With r2SCAN+rVV10 with HSE06 band edges, we obtain for P63/mmc NbSe2(0001) on Pnnm FeAs2(010), fit 2 (remark: this method failed a lab check: a barrier's change between two metals on one substrate) an n-type SBH of 0.406 eV and a p-type SBH of 0.918 eV.
Calculations on a film of Sc2C(0001) on As2Se3(010) with r2SCAN+rVV10 with HSE06 band edges (remark: this method failed a lab check: a barrier's change between two metals on one substrate) yield an n-type SBH of 0.936 eV and a p-type SBH of 1.03 eV.
Calculations on LiCoO2(10-14) on AlInN2(100) [wurtzite (11-20)] with r2SCAN+rVV10 yield a work of separation W_sep of 1.97 J/m^2, a minimum distance across the interface d_min of 1.87 Å and an interfacial dipole energy of -0.939 eV.
With r2SCAN+rVV10, we obtain for Fe3O4(100) on MoN(10-10) a work of separation W_sep of 2.01 J/m^2, a minimum distance across the interface d_min of 1.85 Å and a junction contact potential of -1.07 eV.
With r2SCAN+rVV10, we obtain for ZrSi(001) on BaCu2O2(100), coincidence cell 2 (remark: this method failed a lab check: work of separation) a work of separation W_sep of 1.65 J/m^2.
With r²SCAN, we obtain for ZrTa2N (space group P4/nmm) a computed band gap of 0.00 eV.
With r2SCAN+rVV10, we obtain for Ir(111) on hexagonal C(0001) a work of separation W_sep of 0.557 J/m^2, a minimum distance across the interface d_min of 3.41 Å and a junction contact potential of 1.27 eV.
Calculations on WC(11-20) on FeNi3(111) with r2SCAN+rVV10 yield a work of separation W_sep of 4.45 J/m^2, a minimum distance across the interface d_min of 1.95 Å and a junction contact potential of -0.420 eV.
With r²SCAN, we obtain for CaCu6Ge2 (space group No. 63) a ρ of 6.74 g/cm3, a ΔE vs. competing phases of 143 meV per atom, a cohesive energy of 3.78 eV/atom and a DOS at EF of 0.28 per eV per atom.
Calculations on SmSI(0001)/GaAs(111)A, coincidence cell 3 with r2SCAN+rVV10 with HSE06 band edges (remark: 4f levels left out) yield a valence band discontinuity ΔEv (positive if higher in SmSI) of -2.32 eV and a conduction band discontinuity ΔEc (positive if higher in SmSI) of -0.453 eV.
Calculations on the GaAs(110)–V interface with r2SCAN with HSE06 band edges (remark: this method failed a lab check: a barrier's change between two contacts on one III–V crystal; this method failed a lab check: a barrier's change between two nitrides or other such compounds on Si or Ge) yield an n-type SBH of 0.294 eV and a p-type SBH of 0.932 eV. In the lab, V on GaAs shows a Schottky barrier for electrons of 0.8 eV (film, 1e+16 carriers per cm³, MOCVD-grown GaAs, metal deposited in UHV, I-V).
Calculations on BaTiOF4 (space group No. 57) with r²SCAN yield a ρ of 4.70 g/cm3, a ΔE vs. competing phases of -25 meV per atom and a cohesive energy of 5.76 eV/atom.